Crystal & Symmetry & System & Method & Result \\
\hline
ScMoB2 & Amm2 & neutral Mo vacancy, 28-atom cell & r²SCAN+SOC & density of states within about 0.4 eV of the Fermi level 0.472 states/eV per atom \\
AuNi4Tb & F-43m & point defect Ni_Au^0, supercell size: 24 atoms & GGA-PBEsol & density of states within about 0.4 eV of the Fermi level 2.020 states/eV per atom; spin polarisation near the Fermi level -58.47 %; net spin moment of the cell 28.71 μB; largest spin moment on one atom 6.026 μB \\
Mo3NbZr2N6 & P312 & point defect Hf_Zr (site 1 of 2), 1-in-6 replacement & TPSS & density of states within about 0.4 eV of the Fermi level 0.388 states/eV per atom \\
Ti2Ru3Ga & P-3m1 & In substituting for Ga, 1 in 6 & r2SCAN meta-GGA & density of states within about 0.4 eV of the Fermi level 0.548 states/eV per atom \\
La3Au8In3 & C2/m & neutral In-on-La antisite (18-fold site), 28-atom cell & r²SCAN+SOC & density of states within about 0.4 eV of the Fermi level 0.457 states/eV per atom \\
BaMgZn2 & R-3m & - & GGA-PBEsol & density of states within about 0.4 eV of the Fermi level 0.734 states/eV per atom; shear modulus (Hill average) 11.79 GPa; Young's modulus (Hill average) 31.60 GPa; elastic constant C11 69.42 GPa; elastic constant C12 26.68 GPa; elastic constant C13 16.55 GPa \\
ZrCo4Pd & F-43m & - & HISS & density of states within about 0.4 eV of the Fermi level 0.320 states/eV per atom; spin polarisation near the Fermi level -6.31 %; largest spin moment on one atom 1.918 μB \\
Rh11NiMg10P2 & Cm & - & r²SCAN+rVV10 & density of states within about 0.4 eV of the Fermi level 0.308 states/eV per atom \\
NbPt8 & I4/mmm & neutral Pt vacancy (next to 1 Nb and 11 Pt), 27-atom cell & GGA-PBEsol & density of states within about 0.4 eV of the Fermi level 0.784 states/eV per atom \\
Ti4GeC2P & P-6m2 & - & r²SCAN+SOC & density of states within about 0.4 eV of the Fermi level 0.384 states/eV per atom \\
Fe3Mn & P4/mmm & - & r²SCAN+rVV10 & density of states within about 0.4 eV of the Fermi level 0.880 states/eV per atom; spin polarisation near the Fermi level -66.05 %; largest spin moment on one atom 3.420 μB \\
PdZr3Hf3Sb2 & P31m & - & r²SCAN+rVV10 & density of states within about 0.4 eV of the Fermi level 0.609 states/eV per atom \\
NiNbBaAs2 & I-4m2 & point defect P_As, 1-in-10 replacement & r2SCAN meta-GGA & density of states within about 0.4 eV of the Fermi level 0.650 states/eV per atom \\
Ni4PdTi & F-43m & point defect Au_Pd, 1-in-4 replacement & HSE06 hybrid DFT & density of states within about 0.4 eV of the Fermi level 0.486 states/eV per atom \\
IrLaCaSr2 & P4/mmm & point defect Au_Ir, 1-in-6 replacement & r²SCAN+rVV10 & density of states within about 0.4 eV of the Fermi level 0.807 states/eV per atom \\
Al3Y2Si2 & C2/m & point defect Ta_Y, 1-in-8 replacement & r2SCAN meta-GGA & density of states within about 0.4 eV of the Fermi level 0.269 states/eV per atom \\